Task: estimate the LAK on r²SCAN geometries result for an In atom (neighbours O at 2.03, 2.16, 2.21 and 2.24 Å; nearest metal In at 3.03 Å; 2.46 Å from the defect) at an O vacancy (charge +1; the missing O was bonded to 2 In and 2 Zn; nearest metals In at 2.2 Å, Zn at 2.4 Å, In at 2.5 Å, Zn at 2.6 Å and Ga at 3.7 Å) in low-density amorphous InGaZnO4 (5.24 g/cm³) (remark: a learned potential made the glass; this form is never the stable one in HSE06).
Answer: integrated s spin density within the atom's PAW sphere 0.059 electrons, p spin population ρp inside the atom's PAW sphere 0.038 electrons and on-site d spin population (PAW sphere) 0.005 electrons